According to GGA-PBEsol, the (110) surface of Ta2Mo (I4/mmm) (4.5 Å film) has a surface energy of 2.87 J/m^2.
According to N12, a Ru4RhAl5(101) slab (P4/m) (film 10.8 angstroms in thickness) (remark: doubtful: it includes the strain energy of another functional's geometry) has a surface energy of 2.92 J/m^2.
At the HSE06 hybrid DFT level, the (001) surface of rock-salt InSe (Fm-3m) (14.5 Å film) (remark: doubtful: it includes the strain energy of another functional's geometry) shows a surface energy of 0.21 J/m^2.
At the HISS level, a SrAgZn2In(100) slab (Imm2) (film 8.7 angstroms in thickness) (remark: doubtful: it includes the strain energy of another functional's geometry) shows a surface energy of 0.76 J/m^2.
According to r2SCAN+SOC, the (110) surface of TiIr4Al5 (P4/mmm) (8.3 Å film) (remark: doubtful: it includes the strain energy of another functional's geometry) has a surface energy of 2.11 J/m^2.
At the r2SCAN meta-GGA level, a LaSeCl(100) slab (Pnma) (film 7.5 angstroms in thickness) shows a surface energy of 0.71 J/m^2.
At the GGA-PBEsol level, the (100) surface of Mg2Rh2Al (P4/mbm) (12.6 Å film) shows a surface energy of 1.97 J/m^2.
According to rev-vdW-DF2, an ordered Ga0.5Al0.5Sb(100) slab (Pmn21) (film 4.3 angstroms in thickness) (remark: doubtful: it includes the strain energy of another functional's geometry) has a surface energy of 0.53 J/m^2.
According to optPBE-vdW, the (100) surface of Sr2HfS4 (Pbam) (18.2 Å film) (remark: doubtful: it includes the strain energy of another functional's geometry) has a surface energy of 0.97 J/m^2.
At the r2SCAN meta-GGA level, a SrAgCu(11-20) slab (P-6m2) (film 13.4 angstroms in thickness) shows a surface energy of 0.82 J/m^2.
At the DFT-LDA level, a lithium aluminum oxide(110) slab (I41/amd) (film 6.9 angstroms in thickness) (remark: doubtful: it includes the strain energy of another functional's geometry) shows a surface energy of 2.33 J/m^2.
At the PET-OMat-S (machine-learned potential) level, a BaSn2Te3(001) slab (C2/c) (film 8.7 angstroms in thickness) shows a surface energy of 0.19 J/m^2.
At the PET-OMAD-S (machine-learned potential) level, the (110) surface of Ga2GeSe (I-42d) (6.1 Å film) shows a surface energy of 0.60 J/m^2.
At the r2SCAN meta-GGA level, the (110) surface of Ag8In3 (C2/m) (7.4 Å film) shows a surface energy of 0.80 J/m^2.
According to HSE06 hybrid DFT, a D019 WIr3(10-11) slab (P63/mmc) (film 9.7 angstroms in thickness) (remark: doubtful: it includes the strain energy of another functional's geometry) has a surface energy of 3.65 J/m^2.
According to HSE06 hybrid DFT, a Ti2Pd2Sn(0001) slab (R-3m) (film 4.7 angstroms in thickness) (remark: doubtful: it includes the strain energy of another functional's geometry) has a surface energy of 1.81 J/m^2.